## Ti3Os4Ge in Im-3m, (310) surface
DFT (PBEsol) results
γ_surf: 3.2 J m-2

## Sc9GaN9 in P4/mmm
r2SCAN meta-GGA results
mass density: 4.49 g/cm^3
E_hull (compound itself excluded from the hull): 73 meV atom⁻¹
E_coh: 6.32 eV/atom
DOS(EF): 0.11 per eV per atom

## CsZr4N5 in P63/mmc, (0001) surface
r²SCAN+rVV10 results
γ_surf: 0.3 J m-2

## LiInN in P63/mmc
HSE06 hybrid DFT results
computed Eg^dir: 1.62 eV

## LiMgInS3 in Imm2
r²SCAN+rVV10 results
volume: 18 Å³ per atom

## GdCu5In in R-3m, (01-18) slab
r2SCAN meta-GGA results
γ_surf: 1.5 J m-2

## Li3Ni2TiO6 in C2
r²SCAN+U results
formation enthalpy: -2.1 eV/atom

## CsNa2Ba2H4I2Cl in I4/mmm
r2SCAN meta-GGA results
computed band-gap energy: 4.2 eV

## TiV3Pt8 in Amm2, (010) slab
r2SCAN meta-GGA results
work function: 4.9 eV

## half-Heusler LiMgSb, H interstitial (H_{i})
r2SCAN meta-GGA results
Eb of one added H atom: -1.67 eV
excess volume of the cell with one added H atom over the pristine cell: 3.2 Å³
change in total magnetization of the cell upon insertion of one H atom: 0.96 μ_B

## MoCrAl4 in F222, no spin
r2SCAN meta-GGA results
mass density: 4.88 g/cm^3
E_coh: 3.97 eV/atom
DOS(EF): 0.53 per eV per atom

## Cs3Sc2AlF12 in P-1
r2SCAN meta-GGA results
total magnetic moment per atom: 0.0 μB per atom

## Tm16SbTe26 in C2, neutral Te vacancy (V_{Te}), Te-rich
r²SCAN+rVV10 results
formation enthalpy: 0.8 eV

## ordered CdTe0.75Se0.25 in P63mc
r2SCAN meta-GGA results
mass density: 5.64 g/cm^3
E_hull (compound itself excluded from the hull): 9 meV atom⁻¹
E_coh: 2.31 eV/atom

## Rb3Zr2I7 in C2/c
DFT (PBEsol) results
bulk modulus K: 13 GPa

## Cd4TeSeS2 in I-42m
G0W0 from r²SCAN (with r²SCAN's spin-orbit coupling added) results
computed smallest direct gap from G0W0 with spin-orbit coupling: 1.68 eV
lowest direct bandgap relative to the fundamental bandgap (one-shot GW with spin-orbit interaction): 0.00 eV

## Mn2Fe in I4/mmm, (103) surface
RPBE results
remark: relaxed again to a volume 11% smaller than its try's
ΔE_N (RPBE): -1.39 eV

## SrB4O7 in Pmn21
r2SCAN meta-GGA results
stabilisation energy of the self-trapped hole relative to the delocalised hole: 1.01 eV
self-trapped hole (STH) level above Ev: 2.48 eV

## Ba3LaBC25F5 in P3
r2SCAN meta-GGA results
computed band-gap energy: 0.0 eV

## MnCu3 in Pm-3m
r2SCAN meta-GGA results
bulk modulus K: 136 GPa

## La3HfN4 in R-3m
r2SCAN meta-GGA results
mass density: 8.27 g/cm^3
E_hull (compound itself excluded from the hull): 75 meV atom⁻¹
E_coh: 6.24 eV/atom
DOS(EF): 0.20 per eV per atom

## FeCoH in P2/m
r2SCAN meta-GGA results
formation enthalpy: 0.0 eV/atom

## chalcopyrite copper aluminum ditelluride
r²SCAN+rVV10 results
mass density: 5.31 g/cm^3
E_hull (compound itself excluded from the hull): -32 meV atom⁻¹
E_coh: 3.62 eV/atom
expt.: density 5.47 g/cm³ (chalcopyrite, 298 K)

## Zr2Ga in P63/mmc
r2SCAN meta-GGA results
bulk modulus K: 113 GPa